Task: estimate the HSE06@PBE result for a 2D sheet of trigonal BeCl2 (P-3m1, #164) (3-layer-thick film).
Answer: computed VBM–CBM gap 7.24 eV

Task: estimate the LDA result for a neutral silicon-site vacancy (next to 2 Si and 6 Zr) in orthorhombic ZrSi2 (Cmcm, #63) (supercell size: 30 atoms, chemical potential limit: Si-rich) (remark: doubtful: it includes the strain energy of another functional's geometry).
Answer: defect formation energy 1.61 eV